First-principles data

Formula & System & Functional & Minimum intra-cluster Fe-Fe bond length [angstrom] & Nearest-neighbour distance to surface C [angstrom] & Q_Bader of the cluster [e] & net Hirshfeld spin moment of the cluster [μB] & Cluster adhesion energy referenced to the unrelaxed gas-phase cluster in its supported shape (positive means bound) [eV] \\
\hline
adsorbed iron cluster of 5 atoms on graphene & lowest-energy 3D or upright configuration & r2SCAN+rVV10 & 2.31 & 2.38 & 0.82 & 16.6 & 1.29 \\